Simulation summary

At the HSE06 level, oxygen vacancy near the interface of silicon (110) with SiO2 (2-coordinated site (all Si) in amorphous SiO2, 5.5 Å away from interface 2) (remark: one site in one model; shallow levels aren't counted) shows a stable charge state throughout the Si band gap of 0.00 e. At the HISS level, interstitial O near the interfaces of the HfO2/SiO2/Si(110) structure (0.7 Å into the amorphous SiO2 from interface 3, the second interface of SiO2 with HfO2, bonded to 1 Hf + 1 O at charge 0, bonded to 3 Hf at charge -2) (remark: one site in one model; shallow levels aren't counted; the defect moves or rebonds away from this site; its depth differs with its charge) shows a stable charge state throughout the Si band gap of -2 e. At the r2SCAN level, a •N=Si2 center near the interface of Si3N4 on Si(001) (depth in a-Si3N4 = 0.1 Å, relative to interface 2) (remark: one site in one model; shallow levels aren't counted) shows a stable charge state throughout the Si band gap of -1 e.